* O vacancy with added 2 H near the interface of amorphous Al2O3 on ZnO(11-20), in the ZnO, 0.5 Å away from interface 1: DFT-HSE06 (remark: one site in one model; not checked against measurements) binding energy (positive if bound) relative to 2 separate atoms of interstitial H 5.5 Å into the ZnO (Fermi level at the CBM of ZnO) 2.99 eV